We ran DFT (PBE) on HfMn6Ge4Si2 (space group P6/mmm) and found that its magnetic moment per atom is 0.00 μ_B/atom.
We ran DFT (PBEsol) on the Mn-Co-Ni compound MnCoNi (space group P3m1) ((0001) in-plane biaxial strain of +1.5%) (remark: doubtful) and found that its magnetic moment per atom is 0.40 μ_B/atom.